DFT results

ordered AgAl₀.₅Ga₀.₅O₂ (P2/m, monoclinic) | WC | energy of mixing from AgGaO2 and AgAlO2 in the R-3m structure 5.976 meV/atom